First-principles data

At the harmonic transition-state theory on RPBE//rev-vdW-DF2 level, decomposition of adsorbed CHCCHCHCCHO to adsorbed CHCCHCHC and adsorbed HCO on the W(110) surface shows a log10(kf/s⁻¹) at 200 °C of 5.0, a log10(kf/s⁻¹) at 300 °C of 6.4, a log10(kf/s⁻¹) at 400 °C of 7.5 and a log₁₀(k_−1/s⁻¹), reverse step, per site with θ = 1 for each reacting adsorbate, T = 300 °C of 1.4.